We ran HSE06 on an O vacancy that has trapped two H in amorphous InGaZnO₄ (Fermi energy set to the CBM, with respect to ½O₂ and ½H₂) (remark: a learned potential made the glass; not checked against measurements) and found that its σ(E_f) over sites, q = +2 is 0.40 eV.